DFT results

Calculations on a neutral V_Ga center (site 6 of 7) in Ga7N2P3As2 (P1) (cell size N_atoms = 28) with r2SCAN (remark: doubtful: the moment doesn't fit the electron count, so bands are partly filled on this k-mesh) yield a net spin magnetic moment per cell of 0.554 μ_B and a largest on-site spin moment of 0.168 μ_B. With HSE12, we obtain for a Zr_Nb center (site 2 of 2) in MnNb2S4Se2 (P3m1) (site fraction 1/8) (remark: not the ground state) a net spin magnetic moment per cell of 12.05 μ_B and a largest on-site spin moment of 3.950 μ_B.